Computed values

[DFT (r2SCAN)] ZnO-GeO2-SnO2-Ga2O3 glass (25 mol% GeO2, 24 mol% SnO2 and 4.2 mol% Ga2O3, balance ZnO) (remark: a learned potential made the glass): static dielectric constant = 11.8
[DFT (r2SCAN)] non-crystalline (Al₂O₃)₀.₅₆₉(HfO₂)₀.₃₇₄(Nb₂O₅)₀.₀₅₇ (remark: a learned potential made the glass): static dielectric constant = 12.1
[DFT (r2SCAN)] non-crystalline Si₁₄Sb₆Te₈₀ (at.%) (remark: a learned potential made the glass): static dielectric constant = 24.7
[DFT (r2SCAN)] non-crystalline (SiO₂)₀.₆₅₅(La₂O₃)₀.₁₂₇(P₂O₅)₀.₀₈₅(CaO)₀.₁₃₃ (remark: a learned potential made the glass): static dielectric constant = 8.36
[DFT (r2SCAN)] non-crystalline (Ta₂O₅)₀.₅₃₈(BaO)₀.₂₆₂(GeO₂)₀.₂ (remark: a learned potential made the glass): static dielectric constant = 16.3
[DFT (r2SCAN)] non-crystalline (In₂O₃)₀.₃₈₉(GeO₂)₀.₄₀₃(WO₃)₀.₂₀₈ (remark: a learned potential made the glass): static dielectric constant = 14.5
[DFT (r2SCAN)] non-crystalline (La₂O₃)₀.₄₂₉(SiO₂)₀.₂₄₃(HfO₂)₀.₂(ZrO₂)₀.₁₂₉ (remark: a learned potential made the glass): static dielectric constant = 21.3
[DFT (r2SCAN)] non-crystalline Si₄₃H₃₂N₂₅ (ρ = 2.305 g/cm³) (remark: a learned potential made the glass): static dielectric constant = 8.32